Simulation summary

HSE06 run on HfZr6Ti5Fe2Se4 (Cm) (remark: doubtful: it includes the strain energy of another functional's geometry) finished: energy of mixing ΔE_mix (reference states: Hf3Zr3FeSe2 and Zr3Ti3FeSe2, both in space group P31m) = 16.20 meV/atom